Simulation summary

Crystal; System; Functional; Remark; Result
amorphous form of InGaZnO4; "Zn atom (bonded to 4 O; 3.69 Å from the defect) at an O vacancy (charge +2; the missing O was bonded to 1 Ga and 2 Zn; nearest metals Zn at 1.9 Å, Ga at 2.1 Å, Zn at 2.6 Å, Zn at 2.8 Å and Zn at 3.3 Å)"; r2SCAN meta-GGA; "such values missed their lab check; a learned potential made the glass"; "quadrupole coupling C_Q of ⁶⁷Zn 36.5 MHz; field-gradient asymmetry η 0.42"
Ga-Zn-O in the amorphous phase (Ga:Zn at. ratio 1:5); "Zn atom (bonded to 4 O; 4.00 Å from the defect) (the lower in coupling of 2 such) at an O vacancy holding one H (charge -1; as H on metal; the missing O was bonded to 1 Ga and 3 Zn; nearest metals Zn at 1.4 Å, Zn at 1.9 Å, Zn at 2.0 Å, Ga at 2.3 Å and Zn at 3.3 Å)"; LAK on r2SCAN geometries; "such values missed their lab check; a learned potential made the glass; it may ionize in a larger cell; metals trap two of the electrons, and in HSE06 such forms are almost never as stable as charge +1"; quadrupole coupling C_Q of ⁶⁷Zn -24.8 MHz
amorphous In-Ga-Zn-O (In:Ga:Zn = 3:1:1); "Zn atom (bonded to 4 O; 3.49 Å from the defect) at an O vacancy (charge +2; the missing O was bonded to 3 In; nearest metals In at 2.1 Å, In at 2.2 Å, In at 2.3 Å, In at 3.2 Å and In at 3.3 Å)"; r2SCAN meta-GGA; "such values missed their lab check; a learned potential made the glass"; "quadrupole coupling C_Q of ⁶⁷Zn 24.7 MHz; field-gradient asymmetry η 0.28"
In-Zn-O in the amorphous phase (In:Zn at. ratio 1:3); "Zn atom (bonded to 4 O; 2.92 Å from the defect) at interstitial H (charge +1; as a hydroxyl; nearest metals Zn at 2.5 Å, In at 2.6 Å, Zn at 2.6 Å, Zn at 2.6 Å and Zn at 2.6 Å)"; r2SCAN meta-GGA; "such values missed their lab check; a learned potential made the glass"; "quadrupole coupling C_Q of ⁶⁷Zn 17.8 MHz; field-gradient asymmetry η 0.66"
amorphous In-Ga-Zn-O (In:Ga:Zn = 4:2:3); "Zn atom (bonded to 4 O; 2.98 Å from the defect) at interstitial H (charge -1; as H on metal; nearest metals In at 1.8 Å, Zn at 2.3 Å, In at 2.8 Å, Zn at 3.0 Å and Zn at 3.1 Å)"; HSE06 on r2SCAN geometries; "such values missed their lab check; a learned potential made the glass; usually not the lowest form at this charge"; quadrupole coupling C_Q of ⁶⁷Zn -14.1 MHz
In-Zn-O in the amorphous phase (In:Zn at. ratio 1:5); "Zn atom (bonded to 4 O; 3.23 Å from the defect) at an O vacancy holding one H (charge -1; as H on metal; the missing O was bonded to 4 Zn; nearest metals Zn at 1.8 Å, Zn at 1.9 Å, Zn at 2.4 Å, Zn at 2.6 Å and Zn at 3.2 Å)"; HSE06 on r2SCAN geometries; "such values missed their lab check; a learned potential made the glass; it may ionize in a larger cell; metals trap two of the electrons, and in HSE06 such forms are almost never as stable as charge +1"; quadrupole coupling C_Q of ⁶⁷Zn 20.6 MHz
amorphous In-Ga-Zn-O (In:Ga:Zn = 1:1:2); "Zn atom (bonded to 4 O; 3.95 Å from the defect) at interstitial H (charge +1; as a hydroxyl; nearest metals Zn at 2.6 Å, In at 2.6 Å, In at 2.8 Å, Zn at 2.8 Å and Ga at 3.0 Å)"; LAK on r2SCAN geometries; "such values missed their lab check; a learned potential made the glass"; quadrupole coupling C_Q of ⁶⁷Zn -9.1 MHz
amorphous In-Ga-Zn oxide (In:Ga:Zn = 1:1:4); "Zn atom (bonded to 3 O; to 4 O without the defect; 1.91 Å from the defect) at an O vacancy (charge 0; the missing O was bonded to 4 Zn; nearest metals Zn at 1.5 Å, Zn at 1.8 Å, Zn at 1.9 Å, Zn at 2.8 Å and Zn at 3.3 Å)"; r2SCAN meta-GGA; "such values missed their lab check; a learned potential made the glass"; "quadrupole coupling C_Q of ⁶⁷Zn 16.8 MHz; field-gradient asymmetry η 0.81"